DFT results

At the PBE0-D3(BJ) level, the gas-phase reaction MoO2F2 → MoOF2 + O (remark: not checked against measurements) shows a heat of reaction, ΔH, at 298 K of 600.0 kJ mol⁻¹ and a reaction entropy ΔS at T = 298 K and p = 1 bar of 161 J/(mol K).
According to RPBE//PBE0-D3(BJ), the gas-phase reaction SiH3Br → SiH3 + Br (remark: not checked against measurements) has a heat of reaction, ΔH, at 298 K of 350.2 kJ mol⁻¹.
According to r2SCAN-D4//ωB97X-D3(BJ), gas-phase ligand exchange between Rh(CH$_2$CHCH$_2$)$_3$ and Al(C$_2$H$_5$)$_3$ to form Rh(CH$_2$CHCH$_2$)$_2$(C$_2$H$_5$) and Al(CH$_2$CHCH$_2$)(C$_2$H$_5$)$_2$ (remark: not checked against measurements) has a reaction enthalpy ΔH$_r$ (298 K) of 31.6 kJ mol⁻¹.
At the ωB97M(2)//PBE0-D3(BJ) level, the gas-phase reaction SiI3N(CH3)2 → SiI2N(CH3)2 + I shows a heat of reaction, ΔH, at 298 K of 289.2 kJ mol⁻¹.
According to CCSD(T)//ωB97X-D3(BJ), the gas-phase abstraction Al(CH3CH(CH3)O)(CH3)2 + OH → Al(CH3CH(CH3)O)(CH2)(CH3) + H2O has a reaction enthalpy ΔH$_r$ (298 K) of -82.8 kJ mol⁻¹.
According to CCSD(T)//ωB97X-D3(BJ), gas-phase ligand exchange between VOCl$_3$ and Si$_2$H$_6$ to form VH(O)Cl$_2$ and SiH$_3$SiH$_2$Cl (remark: not checked against measurements) has a reaction enthalpy ΔH$_r$ (298 K) of 47.6 kJ mol⁻¹.
According to ωB97M-V//PBE0-D3(BJ), the gas-phase reaction IrCp(cod) + NH3 → Ir(NH2)(cod) + CpH (cod: 1,5-cyclooctadiene) (remark: not checked against measurements; a species has a lower, rearranged form) has a ΔrH(298 K) of 232.5 kJ mol⁻¹, a G(products) − G(reactants) at 298 K and 1 bar of 221 kJ mol⁻¹, a G(products) − G(reactants) at 500 K and 1 bar of 212 kJ mol⁻¹ and a G(products) − G(reactants) at 700 K and 1 bar of 204 kJ mol⁻¹.
According to PBE0-D3(BJ), the gas-phase reaction Al(CH3CH(CH2)CH3)2Cp → Al(CH3CH(CH2)CH3)(CH3)Cp + CH3CHCH2 (remark: not checked against measurements) has a heat of reaction, ΔH, at 298 K of 91.0 kJ mol⁻¹ and a reaction entropy ΔS at T = 298 K and p = 1 bar of 200 J/(mol K).
At the PW6B95-D3(BJ)//ωB97X-D3(BJ) level, the gas-phase reaction WCl5 + Si(CH3)(OSiH3)3 → W(CH3)Cl4 + SiCl(OSiH3)3 (second reactant: a molecular model of a methyl; surface modeled: a low-k organosilicate) (remark: not checked against measurements; strong spin-orbit coupling is left out) shows a reaction enthalpy ΔH$_r$ (298 K) of 7.1 kJ mol⁻¹.
According to ωB97M-V//PBE0-D3(BJ), the gas-phase reaction cyclo[CH2CH2CH2CH2CH2] → cyclo[CH2CH2CH2CH2CH] + H has a heat of reaction, ΔH, at 298 K of 399.3 kJ mol⁻¹.
According to PBE0-D3(BJ), the gas-phase reaction V(iPr)4 → VH(iPr)3 + propene (remark: not checked against measurements) has a ΔrH(298 K) of 124.8 kJ mol⁻¹ and a reaction entropy ΔS$_r$ (298 K, 1 bar) of 169 J/(mol K).
At the PBE0-D3(BJ) level, the gas-phase reaction SiCl3OCH(CH2N(CH3)2)(CH3) → CH3N(CH3)CH2CHCH2 + SiCl3OH (remark: not checked against measurements) shows a heat of reaction, ΔH, at 298 K of 85.0 kJ mol⁻¹ and a reaction entropy ΔS at T = 298 K and p = 1 bar of 206 J/(mol K).
At the PBE0-D3(BJ) level, the gas-phase reaction ZrBr4 + H2O → ZrBr3(OH) + HBr (remark: not checked against measurements) shows a ΔrH(298 K) of 19.1 kJ mol⁻¹ and a reaction entropy ΔS$_r$ (298 K, 1 bar) of 22 J/(mol K).
At the ωB97M-V//ωB97X-D3(BJ) level, the gas-phase oxidative addition RhCp + HCl → RhHCpCl (remark: this method missed its lab check on transition metals' reaction enthalpies) shows a reaction enthalpy ΔH$_r$ (298 K) of -170.3 kJ mol⁻¹, a ΔG$_r$ at 1 bar and 100 °C of -119.2 kJ mol⁻¹, a ΔG$_r$ at 1 bar and 200 °C of -105.0 kJ mol⁻¹, a ΔG$_r$ at 1 bar and 300 °C of -90.7 kJ mol⁻¹ and a ΔG$_r$ at 1 bar and 400 °C of -76.4 kJ mol⁻¹.
At the RPBE//PBE0-D3(BJ) level, the gas-phase reaction SiCl4 → SiCl3 + Cl shows a heat of reaction, ΔH, at 298 K of 405.8 kJ mol⁻¹.
At the r2SCAN-D4//ωB97X-D3(BJ) level, the gas-phase oxidative addition Rh(Me-amd)(CO)2 + H2 → RhH2(Me-amd)(CO)2 (Me-amd: N,N'-dimethylacetamidinate) (remark: the same calculation in ωB97M-V missed its lab check on transition metals' reaction enthalpies) shows a reaction enthalpy ΔH$_r$ (298 K) of 32.2 kJ mol⁻¹.
According to CCSD(T)//PBE0-D3(BJ), the gas-phase reaction Rh(EtCp)(C2H4)2 + H2 → RhH(C2H4)2 + EtCpH (remark: not checked against measurements) has a ΔrH(298 K) of 187.9 kJ mol⁻¹.
At the PW6B95-D3(BJ)//ωB97X-D3(BJ) level, the bimolecular gas-phase abstraction step OH + Al(C$_2$H$_5$)$_3$ → H$_2$O + Al(C$_2$H$_4$)(C$_2$H$_5$)$_2$ shows a reaction enthalpy ΔH$_r$ (298 K) of -138.3 kJ mol⁻¹.
At the RPBE//PBE0-D3(BJ) level, the gas-phase reaction SiH3OCH(CH3)2 → SiH3OCHCH3 + CH3 (remark: not checked against measurements) shows a heat of reaction, ΔH, at 298 K of 311.6 kJ mol⁻¹.
According to RPBE//PBE0-D3(BJ), the gas-phase reaction AlH2Br → AlBr + H2 (remark: not checked against measurements) has a heat of reaction, ΔH, at 298 K of 48.2 kJ mol⁻¹.
At the ωB97M-V//ωB97X-D3(BJ) level, the gas-phase ligand exchange Ir(acac)(CO)2 + Al(CH3)3 → Ir(CH3)(CO)2 + Al(acac)(CH3)2 (acac: acetylacetonate) (remark: not checked against measurements) shows a reaction enthalpy ΔH$_r$ (298 K) of -27.3 kJ mol⁻¹, a ΔG$_r$ at 1 bar and 100 °C of -34.2 kJ mol⁻¹, a ΔG$_r$ at 1 bar and 200 °C of -36.7 kJ mol⁻¹, a ΔG$_r$ at 1 bar and 300 °C of -39.4 kJ mol⁻¹ and a ΔG$_r$ at 1 bar and 400 °C of -42.1 kJ mol⁻¹.
According to ωB97M-V//ωB97X-D3(BJ), the gas-phase ligand exchange Cu(dmap)2 + BH3 → CuH(dmap) + BH2OCH(CH2N(CH3)2)(CH3) (dmap: 1-dimethylamino-2-propoxide) (remark: not checked against measurements) has a reaction enthalpy ΔH$_r$ (298 K) of -53.2 kJ mol⁻¹, a ΔG$_r$ at 1 bar and 100 °C of -66.7 kJ mol⁻¹, a ΔG$_r$ at 1 bar and 200 °C of -70.6 kJ mol⁻¹, a ΔG$_r$ at 1 bar and 300 °C of -74.5 kJ mol⁻¹ and a ΔG$_r$ at 1 bar and 400 °C of -78.3 kJ mol⁻¹.
At the r2SCAN-D4//ωB97X-D3(BJ) level, the gas-phase reaction of RhH(CO)$_3$ with NH$_3$ giving the oxidative-addition product RhH$_2$(NH$_2$)(CO)$_3$ (remark: the same calculation in ωB97M-V missed its lab check on transition metals' reaction enthalpies) shows a reaction enthalpy ΔH$_r$ (298 K) of 75.2 kJ mol⁻¹.
At the ωB97M-V//PBE0-D3(BJ) level, the gas-phase reaction Ta(NtBu)H(NEt2)2 → Ta(NtBu)(NEt2) + HNEt2 (remark: not checked against measurements) shows a ΔrH(298 K) of 337.1 kJ mol⁻¹, a G(products) − G(reactants) at 298 K and 1 bar of 277 kJ mol⁻¹, a G(products) − G(reactants) at 500 K and 1 bar of 235 kJ mol⁻¹ and a G(products) − G(reactants) at 700 K and 1 bar of 195 kJ mol⁻¹.